{"formula": "rhombohedral Cs3InF4", "sg": "R3m", "xc": "GGA-PBEsol", "cell volume per atom [Å³/atom]": 25.8}
{"formula": "tetragonal RuFe2ZnC", "sg": "P4/mmm", "case": "+3.6% [001] uniaxial strain", "xc": "GGA-PBEsol", "computed electronic band gap [eV]": 0.00}
{"formula": "Hf2FeZn", "sg": "P4/mmm", "xc": "GGA-PBEsol", "remark": "without LO-TO splitting", "highest-frequency Γ mode without LO–TO splitting [cm-1]": 188}
{"formula": "trigonal TaPbC2", "sg": "P3m1", "xc": "rev-vdW-DF2", "cell volume per atom [Å³/atom]": 16.9}
{"formula": "cubic TaW2Ru", "sg": "Fm-3m", "xc": "r2SCAN+SOC", "cell volume per atom [Å³/atom]": 15.7}
{"formula": "orthorhombic PtCu3Al", "sg": "Imm2", "xc": "r2SCAN+D3(BJ)-ATM", "remark": "doubtful: it includes the strain energy of another functional's geometry", "formation energy [eV per atom]": -0.36}
{"formula": "rhombohedral Mg2Cu3SbO6", "sg": "R-3c", "case": "-1.6% isotropic strain within the (10-10) plane", "xc": "HSE", "computed electronic band gap [eV]": 2.63}
{"formula": "USb", "sg": "Pm-3m", "xc": "SevenNet-l3i5 (machine-learned potential)", "elastic stiffness coefficient c11 [GPa]": 78.16, "elastic stiffness coefficient c12 [GPa]": 90.52, "elastic stiffness coefficient c44 [GPa]": 34.19}